DFT results

| formula | symmetry | system | theory | remark | result |
|---|---|---|---|---|---|
| IrF₂(ads) on IrSi(011) (b < a < c setting) with outermost Si layer | - | - | RPBE//rev-vdW-DF2 | the same calculation in rev-vdW-DF2 missed its lab check; some starts fell apart, so it may be short-lived | formation energy (against Ir(s), HF(g) and H2(g)) 1.03 eV |
| clean (0001) facet of Ru | - | reaction [C5H14NSi]* + CoCp(CO)2 → C5H5* + [C5H14NSi]Co(CO)2* (CoCp(CO)2 = dicarbonyl(cyclopentadienyl)cobalt) at a full inhibitor layer of (dimethylamino)trimethylsilane (bound by SiMe3(NMe2) → SiC5H14N* + ½ H2; 1.9 per nm²), surface cell area 1.57 nm² | rev-vdW-DF2//r2SCAN+rVV10 | not checked against measurements; from a constrained structure, not a true saddle | transition-state energy (relative to the separated reactants) 2.12 eV; activation barrier (from the adsorbed state) 2.45 eV |
| Si | Fd3̄m | boron on a silicon site at a coherent twin boundary (CTB) on (111), q = -1, with respect to the same defect in the bulk | r2SCAN (VASP) | not checked against measurements | site energy (1.2 Å from the fault's middle, in hexagonal stacking) 0.053 eV; site energy (2.0 Å from the fault's middle, in cubic stacking) 0.014 eV; site energy (4.3 Å from the fault's middle, in cubic stacking) 0.004 eV; site energy (5.1 Å from the fault's middle, in cubic stacking) -0.002 eV; site energy (7.5 Å from the fault's middle, in cubic stacking) 0.001 eV |
| trigonal Te | P3₁21 | substitutional phosphorus impurity (PTe) | r2SCAN+rVV10 with HSE06 band edges + a hydrogenic model with r2SCAN's band mass | an unsure finite-size correction; spin-orbit coupling matters here, and is left out; this method missed its lab check | transition level above valence band (0/-1) 0.00 eV; transition level below conduction band (0/-1) 0.61 eV |